Formula	Space group	Method	Remark	Result
TiV6Al2	C2/m	r²SCAN	-	elastic modulus c11 220 GPa; elastic modulus c12 88.9 GPa; elastic modulus c13 51.7 GPa; elastic modulus c22 261 GPa; elastic modulus c23 57.3 GPa; elastic modulus c33 273 GPa
Cu₅Zr₃	P4/mmm	r²SCAN	-	elastic modulus c11 159 GPa; elastic modulus c12 121 GPa; elastic modulus c13 115 GPa; elastic modulus c33 186 GPa; elastic modulus c44 53.1 GPa; elastic modulus c66 83.6 GPa
Al₆CrTi	P4/mmm	r²SCAN	-	elastic modulus c11 196 GPa; elastic modulus c12 81.1 GPa; elastic modulus c13 50.4 GPa; elastic modulus c33 232 GPa; elastic modulus c44 103 GPa; elastic modulus c66 128 GPa
In₃NiPt₂Sc₃	P-62m	r²SCAN	-	elastic modulus c11 188 GPa; elastic modulus c12 93.4 GPa; elastic modulus c13 97.6 GPa; elastic modulus c33 127 GPa; elastic modulus c44 60.6 GPa
LaFe2Ga8	Pbam	r²SCAN	-	elastic modulus c44 63.3 GPa; elastic modulus c55 62.5 GPa; elastic modulus c66 58.9 GPa
B₆Nb₃V₂	Cmmm	r²SCAN	-	elastic modulus c44 226 GPa; elastic modulus c55 263 GPa; elastic modulus c66 207 GPa
B₆Ba₈N₁₂Sr	Pm-3m	r²SCAN	-	elastic modulus c11 125 GPa; elastic modulus c12 39.4 GPa; elastic modulus c44 22.0 GPa
AlGaP₂	R3m	r²SCAN	-	elastic modulus c11 171 GPa; elastic modulus c12 53.1 GPa; elastic modulus c13 42.6 GPa; elastic modulus c33 182 GPa; elastic modulus c44 48.1 GPa; elastic modulus c14 -14.8 GPa
BaP₂Ru₂	I4/mmm	r²SCAN	-	elastic modulus c11 212 GPa; elastic modulus c12 93.1 GPa; elastic modulus c13 57.2 GPa; elastic modulus c33 108 GPa; elastic modulus c44 34.1 GPa; elastic modulus c66 116 GPa
Eu2OI2	Ibam	r2SCAN+rVV10	-	elastic modulus c44 8.2 GPa; elastic modulus c55 23.8 GPa; elastic modulus c66 7.5 GPa
BPSe₄	I222	r2SCAN+rVV10	elastically unstable	elastic modulus c11 144 GPa; elastic modulus c12 -1.2 GPa; elastic modulus c13 5.3 GPa; elastic modulus c22 17.8 GPa; elastic modulus c23 10.9 GPa; elastic modulus c33 17.4 GPa
BiCa₂NSr	P4/mmm	r2SCAN+rVV10	-	elastic modulus c11 120 GPa; elastic modulus c12 33.8 GPa; elastic modulus c13 20.1 GPa; elastic modulus c33 122 GPa; elastic modulus c44 43.7 GPa; elastic modulus c66 59.9 GPa
La4Ni2Zn3	P2/m	r²SCAN	-	elastic modulus c44 27.3 GPa; elastic modulus c55 18.0 GPa; elastic modulus c66 25.6 GPa; elastic modulus c15 2.7 GPa; elastic modulus c25 3.6 GPa; elastic modulus c35 -3.3 GPa
Li2B2O4(OH)4	P21/c	r2SCAN+rVV10	-	elastic modulus c46 -4.3 GPa
CMn₂Si₂Zr₂	C2/m	r²SCAN	-	elastic modulus c44 148 GPa; elastic modulus c55 93.3 GPa; elastic modulus c66 105 GPa; elastic modulus c15 12.4 GPa; elastic modulus c25 -4.1 GPa; elastic modulus c35 -16.3 GPa
Pd3PtAl3Si	R3	r²SCAN	-	elastic modulus c15 -8.4 GPa
pyrochlore O₇Ru₂Tl₂	-	r²SCAN	-	elastic modulus c11 278 GPa; elastic modulus c12 122 GPa; elastic modulus c44 84.0 GPa
BaO₈PtS₂	C2/m	r²SCAN	-	elastic modulus c44 31.0 GPa; elastic modulus c55 14.4 GPa; elastic modulus c66 8.4 GPa; elastic modulus c15 3.2 GPa; elastic modulus c25 -9.1 GPa; elastic modulus c35 -10.5 GPa
Nb₅Ta	Cmmm	r²SCAN	-	elastic modulus c11 220 GPa; elastic modulus c12 138 GPa; elastic modulus c13 178 GPa; elastic modulus c22 256 GPa; elastic modulus c23 145 GPa; elastic modulus c33 216 GPa
B₂CaS₄	Cc	r²SCAN	-	elastic modulus c46 1.7 GPa
CuIrS₂	P2₁/m	r²SCAN	-	elastic modulus c44 12.5 GPa; elastic modulus c55 13.1 GPa; elastic modulus c66 53.9 GPa; elastic modulus c15 1.8 GPa; elastic modulus c25 -1.9 GPa; elastic modulus c35 -0.2 GPa
Cs₂O₁₁Ti₅	C2/m	r²SCAN	-	elastic modulus c44 49.5 GPa; elastic modulus c55 25.9 GPa; elastic modulus c66 20.9 GPa; elastic modulus c15 2.7 GPa; elastic modulus c25 -2.6 GPa; elastic modulus c35 -26.5 GPa
PdRhZr₄	Cmmm	r²SCAN	-	elastic modulus c11 208 GPa; elastic modulus c12 105 GPa; elastic modulus c13 108 GPa; elastic modulus c22 176 GPa; elastic modulus c23 105 GPa; elastic modulus c33 208 GPa
Ir₅PtRh₄	C2/m	r²SCAN	-	elastic modulus c44 212 GPa; elastic modulus c55 206 GPa; elastic modulus c66 155 GPa; elastic modulus c15 -13.6 GPa; elastic modulus c25 -21.1 GPa; elastic modulus c35 34.8 GPa
Co₂PdY₃	P4/mmm	r²SCAN	-	elastic modulus c11 154 GPa; elastic modulus c12 48.1 GPa; elastic modulus c13 46.9 GPa; elastic modulus c33 154 GPa; elastic modulus c44 39.7 GPa; elastic modulus c66 46.8 GPa
AlMgS₄Sc	Imma	r²SCAN	-	elastic modulus c11 146 GPa; elastic modulus c12 44.9 GPa; elastic modulus c13 66.0 GPa; elastic modulus c22 149 GPa; elastic modulus c23 62.5 GPa; elastic modulus c33 125 GPa
scheelite-type LaNaO₈W₂	I-4	r²SCAN	-	elastic modulus c16 14.9 GPa
Ba₃Ga₂H₆O₁₈P₆	R-3	r²SCAN	-	elastic modulus c15 3.5 GPa
C₄H₁₀CdN₆OS₂	P2/c	r2SCAN+rVV10	-	elastic modulus c44 6.5 GPa; elastic modulus c55 10.4 GPa; elastic modulus c66 5.9 GPa; elastic modulus c15 0.3 GPa; elastic modulus c25 -0.8 GPa; elastic modulus c35 5.7 GPa
C₂Cl₁₀Sc₇	C2/m	r²SCAN	-	elastic modulus c11 60.9 GPa; elastic modulus c12 18.0 GPa; elastic modulus c13 21.7 GPa; elastic modulus c22 118 GPa; elastic modulus c23 13.9 GPa; elastic modulus c33 48.7 GPa
AsBa₂Ge₃Ru₄	Amm2	r²SCAN	-	elastic modulus c11 194 GPa; elastic modulus c12 41.4 GPa; elastic modulus c13 39.9 GPa; elastic modulus c22 191 GPa; elastic modulus c23 39.1 GPa; elastic modulus c33 68.6 GPa
C₂FLa₂	C2/c	r²SCAN	-	elastic modulus c11 74.2 GPa; elastic modulus c12 36.0 GPa; elastic modulus c13 52.9 GPa; elastic modulus c22 85.7 GPa; elastic modulus c23 41.0 GPa; elastic modulus c33 142 GPa